DFT results

Q: What does a mean-field microkinetic model on RPBE//rev-vdW-DF2 (worse than guessing on published processes) give for ruthenium thermal ALD on the Ru(0001) surface by alternating RuF5 and SiH4 pulses (doses: 10 Pa for 2 s then 100 Pa for 10 s, with 5 s purges) (remark: this model missed its lab check; some by-products' volatility is assumed; no growth of Ru, with solid RuSi favoured; that may be false, as this functional puts deposition too far uphill)?
A: The net Ru growth per cycle at 100 °C is 0.00 atoms/nm².